Calculated properties

r²SCAN (on a learned potential's structures, which DFT didn't relax again where its forces were small, with any size correction from that potential's own relaxations) gives Zn2P2Se6 (R-3) (ion: Zn, by: vacancy, directions: 1) an Em(V_Zn) along the lowest-barrier path of 0.26 eV.